Measurements on K2MnO4 (Pnma) find a Curie-Weiss temperature of -7 K. With r²SCAN+U, we obtain for K<sub>2</sub>MnO<sub>4</sub> (potassium manganate) (space group Pnma) a T<sub>Curie</sub> of 3.0 K, a magnetic transition temperature from mean-field theory (MFT) of 5.3 K, a Curie-Weiss temperature θ<sub>CW</sub> of 5.3 K, a magnon band width of 7.2 meV, a spin wave stiffness parameter D<sub>sw</sub> of 5.9 meV Å² and an exchange stiffness coefficient of 0.02 pJ/m.
Calculations on Dion–Jacobson LaNb<sub>2</sub>O<sub>7</sub>Rb (space group Imma) with r2SCAN yield a dE_g/dP of 14.1 meV/GPa, a computed dE_g/d ln V of -1.11 eV, a computed derivative of the smallest direct gap with respect to ln V of -1.74 eV and a bulk modulus B of 78.4 GPa.
With r2SCAN, we obtain for ScSe<sub>6</sub>Y<sub>5</sub> (space group C2/m) an interband part of Im ε(ω) at a photon energy of 0.5 eV of 10, an interband part of Im ε(ω) at a photon energy of 0.75 eV of 4.1, an interband part of Im ε(ω) at a photon energy of 1 eV of 2.9, an interband part of Im ε(ω) at a photon energy of 1.25 eV of 2.5, an interband part of Im ε(ω) at a photon energy of 1.5 eV of 2.4 and an interband part of Im ε(ω) at a photon energy of 2 eV of 2.0.
Calculations on RbPdUS3 (space group Cmcm) with r²SCAN+rVV10 yield a nearest-neighbour Pd–S distance of 2.40 Å, a nearest-neighbour U–S distance of 2.67 Å and a nearest-neighbour Rb–S distance of 3.31 Å.